First-principles data

crystal, space group, system, lab value, functional, remark, resistivity ρ at 300 K [μΩ cm]
CuSc₃Y₃Si₂, "P6̄2m, no. 189", -, -, PBEsol, doubtful, 217
CuRhMg₄, "P4/mmm, no. 123", -, -, PBEsol, -, 6
IrLa, "P6₃/mmc, no. 194", -, -, r2SCAN, -, 21
trigonal BaSi₂, "P3̄m1, no. 164", +1.5% biaxial strain in the (0001) plane, -, PBEsol, -, 30
V3C2Si, P63/mmc, -, -, r2SCAN, -, 41
ZnZr₂N, "R3̄m, no. 166", -, -, PBEsol, -, 43
CdZnAgTi, "P4mm, no. 99", on the lattice of TiAgZnIn, -, PBEsol, -, 19
AlTiY, "P4/nmm, no. 129", -, -, PBEsol, -, 105
ZrHf3C4, Pmmm, -, -, PBEsol, -, 15
rutile RuO₂, -, -, resistivity = 40 μΩ cm (298 K), PBEsol, -, 39
ZrCaP, "P4/nmm, no. 129", -, -, r2SCAN, -, 19
Al₃Ni₂Pt, "P4/mmm, no. 123", -, -, r2SCAN, -, 11
AlMg, "Pmmm, no. 47", -, AlMg (phase not stated): resistivity = 38 μΩ cm, r2SCAN, -, 5
InPd₅, "P6̄2m, no. 189", on the lattice of Ag5In, -, r2SCAN, doubtful, 17
Au₇Ni, "Fm3̄m, no. 225", -, -, r2SCAN, -, 5
Ti₃VSi₂Ge₂, "Pm, no. 6", on the lattice of ZrTi3Si2Ge2, -, PBEsol, -, 54
Rh₂IrMg₆, "P3̄m1, no. 164", -, -, PBEsol, -, 10
Al₅CuMoNb, "Pmm2, no. 25", -, -, r2SCAN, -, 35
V₄Ta₂CN₂, "C2, no. 5", on the lattice of Ta2Nb4CN2, -, PBEsol, -, 68
V₅TaC₃, "R3, no. 146", on the lattice of TaNb5C3, -, r2SCAN, doubtful, 181
AuPt, "P4/nmm, no. 129", 2 + 2 superlattice, "Au0.5Pt0.5 (alloy): resistivity = 43.5 μΩ cm (quenched single-phase solid solution, approximate maximum near 50% Au)", PBEsol, -, 10
V₆CN₂, "P3̄1m, no. 162", -, -, r2SCAN, -, 31
GaAu₂Ba, "R3̄m, no. 166", -, -, r2SCAN, -, 26
Hf4BN3, Pm-3m, -, -, PBEsol, -, 18